Computed values

At the LAK ΔSCF on r²SCAN geometries level, an O atom (of a hydroxyl; neighbours Ga at 1.89 Å (which has 5 O), In at 2.27 Å (6 O), Ga at 2.31 Å (5 O); H at 1.002 Å; 1.0 Å from the defect) at interstitial H (charge +1; as a hydroxyl; nearest metals Ga at 2.5 Å, Ga at 2.6 Å, Ga at 2.7 Å, In at 2.8 Å and Zn at 2.8 Å) in non-crystalline InGaZnO4 formed by cooling at 270 kelvin per picosecond (remark: a learned potential made the glass; without the cell's charged background, about 0.2 eV higher per unit of positive charge) shows a core-level O 1s binding-energy shift (relative to its element's mean in the defect-free film) of 1.38 eV. According to PBEsol ΔSCF on r²SCAN geometries, O_i in bixbyite In2O3 (Ia-3, no. 206) (charge 0, atom: O with 1 O at 1.50 Å and 3 In at 2.13 to 2.23 Å, bonded to the defect's own O) (remark: such values missed their lab check) has a core-level O 1s binding-energy shift (relative to the perfect crystal) of 2.01 eV. At the r²SCAN ΔSCF level, the In_Sn–H_i complex in rutile SnO2 (P4_2/mnm, no. 136) (charge 0, atom: O with 1 H at 0.98 Å, 2 Sn at 2.15 to 2.17 Å and 1 In at 2.29 Å, 1.0 Å from the defect) (remark: such values missed their lab check) shows a core-level O 1s binding-energy shift (relative to the perfect crystal) of 1.99 eV, an initial-state part of the O 1s shift (relative to the perfect crystal) of 1.47 eV and a final-state (screening) part of the O 1s shift (relative to the perfect crystal) of 0.52 eV. According to PBEsol ΔSCF on HSE06 geometries, an O atom (bonded to 2 Si at 1.62 Å with an angle of 127°; 2.7 Å into the amorphous SiO2 from the SiO2/HfO2 interface nearest the channel's lower face) in a stack of HfO2/SiO2:N/Si(001) (remark: atoms' shifts narrowly missed their lab check; one small model of the interface) has a core-level O 1s binding-energy shift (relative to the mean line inside the amorphous SiO2 on the channel's upper face) of 0.59 eV, an initial-state part of the O 1s shift (relative to the mean line inside the amorphous SiO2 on the channel's upper face) of 0.43 eV and a final-state (screening) part of the O 1s shift (relative to the mean line inside the amorphous SiO2 on the channel's upper face) of 0.16 eV. According to PBEsol ΔSCF on r²SCAN+rVV10 geometries, an O atom (in OH; bonded to H, and to Al and Ni of the surface; donating an H bond to O) of reacted acetic acid (split into C2H3O (on Al and Ni) and OH (on Al and Ni)) on bare NiAl(110) (coverage 1.08 per nm²) (remark: not checked against measurements; other products may be lower) has a core-level O 1s binding-energy shift (relative to O bonded to H and C in gaseous AcOH, after adding the adsorbate-free surface's work function) of -3.94 eV. At the r²SCAN ΔSCF on r²SCAN+rVV10 geometries level, an O atom (in a molecule with no bond to the surface; bonded to C; accepting 2 H bonds from O) of intact adsorbed acetylacetone (enol) on α-cristobalite SiO2(101) with 4.9 Q³ silanols/nm² (areal coverage of 0.61 per square nanometer) (remark: not checked against measurements) shows a core-level O 1s binding-energy shift (relative to O bonded to C in gaseous Hacac) of 0.62 eV, an initial-state part of the O 1s shift (relative to O bonded to C in gaseous Hacac) of 1.35 eV and a final-state (screening) part of the O 1s shift (relative to O bonded to C in gaseous Hacac) of -0.73 eV. At the r²SCAN ΔSCF on r²SCAN+rVV10 geometries level, an O atom (bonded to H and S; donating an H bond to O) of intact adsorbed MeSO3H on amorphous Al2O3 with 7.2 OH per nm² (coverage 0.90 per nm²) (remark: not checked against measurements; one small patch, and a learned potential made the glass; the surface is metastable, as it has a lower form; at best metastable, as a reacted form is lower) shows a core-level O 1s binding-energy shift (relative to O bonded to H and S in gaseous MeSO3H) of -1.69 eV, an initial-state part of the O 1s shift (relative to O bonded to H and S in gaseous MeSO3H) of -0.46 eV and a final-state (screening) part of the O 1s shift (relative to O bonded to H and S in gaseous MeSO3H) of -1.23 eV. According to r²SCAN ΔSCF on r²SCAN+rVV10 geometries, an O atom (in C6H18N3O3Zr; bonded to H and O; accepting an H bond from O, donating an H bond to O) of the adsorbed product of the step O-Zr(NMe2)3* + O3 → O-Zr(NMe2)2(NMeCH2-OOOH)* (earlier: Zr(NMe2)4 binds at O-H and loses NMe2 as HNMe2) on OH-terminated m-ZrO2(-111) (4.5 bridging OH nm⁻²) (areal coverage of 0.75 per square nanometer) (remark: not checked against measurements; the product may have lower forms; less sure, as electrons probably drifted into a level that the hole pulls down) has a core-level O 1s binding-energy shift (relative to O bonded to O in gaseous O3) of -3.06 eV and a final-state (screening) part of the O 1s shift (relative to O bonded to O in gaseous O3) of -2.26 eV. At the HSE06 ΔSCF on r²SCAN geometries level, an O atom (neighbours Zn at 2.05 Å (which has 4 O), In at 2.15 Å (6 O), In at 2.17 Å (6 O), In at 2.20 Å (3 O); 3.39 Å from the defect) at an O vacancy (charge 0; the missing O was bonded to 1 In and 2 Ga; nearest metals In at 1.5 Å, Ga at 1.7 Å, Ga at 2.8 Å, Zn at 3.2 Å and Zn at 3.3 Å) in amorphous In-Ga-Zn oxide (In:Ga:Zn = 2:1:1) (remark: not checked against measurements; a learned potential made the glass) shows a core-level O 1s binding-energy shift (relative to its element's mean in the defect-free film) of -0.20 eV. According to LAK ΔSCF on r²SCAN geometries, an O atom (neighbours Zn at 1.98 Å (which has 4 O), Zn at 2.03 Å (4 O), In at 2.18 Å (6 O), In at 2.23 Å (6 O)) in a-InGaZnO (In:Ga:Zn = 2:1:2) (defect-free quenched configuration #2) (remark: not checked against measurements; a learned potential made the glass) has a core-level O 1s binding-energy shift (relative to its element's mean in the defect-free film) of -0.01 eV. At the HSE06 ΔSCF on r²SCAN geometries level, an O atom (neighbours Zn at 2.01 Å (which has 4 O), In at 2.15 Å (5 O), In at 2.16 Å (6 O), Zn at 2.18 Å (5 O)) in a-InGaZnO (In:Ga:Zn = 1:1:4) (defect-free quenched configuration #2) (remark: not checked against measurements; a learned potential made the glass) shows a core-level O 1s binding-energy shift (relative to its element's mean in the defect-free film) of -0.63 eV. According to LAK ΔSCF on r²SCAN geometries, an O atom (of a hydroxyl; neighbours Ga at 1.89 Å (which has 4 O), In at 2.31 Å (6 O); H at 1.003 Å; 1.0 Å from the defect) at interstitial H (charge -1; as a hydroxyl; nearest metals Ga at 2.3 Å, In at 2.5 Å, Ga at 2.6 Å, In at 2.8 Å and Ga at 2.9 Å) in a-InGaZnO (In:Ga:Zn = 1:2:1) (remark: a learned potential made the glass; it may ionize in a larger cell; metals trap two of the electrons, and in HSE06 such forms are almost never as stable as charge +1; includes a lasting rearrangement of the glass; without the cell's charged background, about 0.2 eV higher per unit of positive charge) has a core-level O 1s binding-energy shift (relative to its element's mean in the defect-free film) of 1.22 eV. At the HSE06 ΔSCF on r²SCAN+rVV10 geometries level, an O atom (in ClMoO2; bonded to Mo, and to Y of the surface; one of 2 alike) of the adsorbed product of the step O-H* + MoO2Cl2 → O-MoO2Cl* + HCl on (111) facet of Y2O3 in the bixbyite structure, hydroxylated to 3.1 bridging OH per nm² (areal coverage of 0.52 per square nanometer) (remark: not checked against measurements; the product may have lower forms; less sure, as electrons probably drifted into a level that the hole pulls down) shows a core-level O 1s binding-energy shift (relative to O bonded to Mo in gaseous MoO2Cl2) of -2.59 eV. According to PBEsol ΔSCF on HSE06 geometries, an O atom (bonded to 1 Zn at 1.95 Å and 2 Hf at 2.05 to 2.16 Å; 4.1 Å from the defect's centre; at the interface) at an O vacancy with added 2 H (charge +4; 1.2 Å into the amorphous InGaZn4O7 from the interface) in a stack of non-crystalline HfO2 layer over a non-crystalline InGaZn4O7 underlayer (remark: atoms' shifts narrowly missed their lab check; one small model of the interface; includes a wider rearrangement of the stack; the passivant doesn't stay bonded at the defect) has a core-level O 1s binding-energy shift (relative to the same atom without the defect) of 0.49 eV, an initial-state part of the O 1s shift (relative to the same atom without the defect) of 0.47 eV and a final-state (screening) part of the O 1s shift (relative to the same atom without the defect) of 0.02 eV. At the LAK ΔSCF on r²SCAN geometries level, an O atom (of a hydroxyl; neighbours Zn at 2.04 Å (which has 4 O), Zn at 2.12 Å (4 O), Zn at 2.21 Å (5 O); H at 0.972 Å; 0.97 Å from the defect) at interstitial H (charge -1; as a hydroxyl; nearest metals Zn at 2.4 Å, Zn at 2.6 Å, Zn at 2.7 Å, Zn at 2.7 Å and Zn at 2.9 Å) in amorphous InZnO_x (In/Zn = 1/1) (remark: a learned potential made the glass; it may ionize in a larger cell; metals trap two of the electrons, and in HSE06 such forms are almost never as stable as charge +1; includes a lasting rearrangement of the glass; without the cell's charged background, about 0.2 eV higher per unit of positive charge) shows a core-level O 1s binding-energy shift (relative to its element's mean in the defect-free film) of 1.93 eV. At the HSE06 ΔSCF on r²SCAN geometries level, W_Ge in rutile GeO2 (P4_2/mnm, no. 136) (charge +2, atom: O with 1 W at 1.90 Å and 2 Ge at 1.95 to 1.98 Å, 1.9 Å from the defect) (remark: such values missed their lab check) shows a core-level O 1s binding-energy shift (relative to the perfect crystal) of 1.10 eV. According to LAK ΔSCF on r²SCAN geometries, an O atom (neighbours Zn at 1.93 Å (which has 4 O), In at 2.07 Å (5 O), In at 2.16 Å (5 O); 2.56 Å from the defect) at interstitial H (charge -1; as H on metal; nearest metals In at 1.9 Å, Zn at 2.0 Å, In at 2.0 Å, Ga at 3.2 Å and In at 3.5 Å) in amorphous In-Ga-Zn oxide (In:Ga:Zn = 4:1:1) (remark: not checked against measurements; a learned potential made the glass; usually not the lowest form at this charge; without the cell's charged background, about 0.2 eV higher per unit of positive charge) has a core-level O 1s binding-energy shift (relative to its element's mean in the defect-free film) of -0.85 eV.